[DD-r²SCANH with spin-orbit coupling] Cu2ZnSiS4 (space group Pmn21): excess of the smallest direct bandgap over the fundamental bandgap at the DD-r2SCANH level = 0.00 eV
[DD-r²SCANH with spin-orbit coupling] BaCuVSe4 (space group I-4): excess of the smallest direct bandgap over the fundamental bandgap at the DD-r2SCANH level = 0.19 eV
[DD-r²SCANH with spin-orbit coupling] Na3AuO3 (space group P42/mnm): excess of the smallest direct bandgap over the fundamental bandgap at the DD-r2SCANH level = 0.09 eV
[DD-r²SCANH with spin-orbit coupling] Cs2GaH3 (space group Cmcm): excess of the smallest direct bandgap over the fundamental bandgap at the DD-r2SCANH level = 0.00 eV
[DD-r²SCANH with spin-orbit coupling] BaCaMo2O8 (space group P-3m1): excess of the smallest direct bandgap over the fundamental bandgap at the DD-r2SCANH level = 0.02 eV
[DD-r²SCANH with spin-orbit coupling] LiLaTiO4 (space group I-4): excess of the smallest direct bandgap over the fundamental bandgap at the DD-r2SCANH level = 0.11 eV
[DD-r²SCANH with spin-orbit coupling] LuSBr (space group P4/nmm): excess of the smallest direct bandgap over the fundamental bandgap at the DD-r2SCANH level = 0.00 eV
[DD-r²SCANH with spin-orbit coupling] LuSeF (space group P63/mmc): excess of the smallest direct bandgap over the fundamental bandgap at the DD-r2SCANH level = 1.04 eV
[DD-r²SCANH with spin-orbit coupling] NaZnP (space group P4/nmm): excess of the smallest direct bandgap over the fundamental bandgap at the DD-r2SCANH level = 0.00 eV
[DD-r²SCANH with spin-orbit coupling] Cs2GeIF5 (space group P-6): excess of the smallest direct bandgap over the fundamental bandgap at the DD-r2SCANH level = 0.00 eV
[DD-r²SCANH with spin-orbit coupling] SrHfSiO5 (space group C2/c): excess of the smallest direct bandgap over the fundamental bandgap at the DD-r2SCANH level = 0.05 eV
[DD-r²SCANH with spin-orbit coupling] K2PdSe2 (space group Immm): excess of the smallest direct bandgap over the fundamental bandgap at the DD-r2SCANH level = 0.61 eV
[DD-r²SCANH with spin-orbit coupling] Hg4CdO5 (space group Imm2): excess of the smallest direct bandgap over the fundamental bandgap at the DD-r2SCANH level = 0.13 eV
[DD-r²SCANH with spin-orbit coupling] KAu3S2 (space group P-3m1): excess of the smallest direct bandgap over the fundamental bandgap at the DD-r2SCANH level = 0.51 eV
[DD-r²SCANH with spin-orbit coupling] NaAuS4O14 (space group P21/c): excess of the smallest direct bandgap over the fundamental bandgap at the DD-r2SCANH level = 0.00 eV
[DD-r²SCANH with spin-orbit coupling] Ba2Mg(BO3)2 (space group R-3m): excess of the smallest direct bandgap over the fundamental bandgap at the DD-r2SCANH level = 0.00 eV